Calculated properties

Ca2Ta2O7 in P21, No. 4 by DFT-PBEsol => enthalpy of formation -3.12 eV atom⁻¹
EuFCl in P4/nmm, No. 129 by DFT-PBEsol => calculated bandgap energy 0.46 eV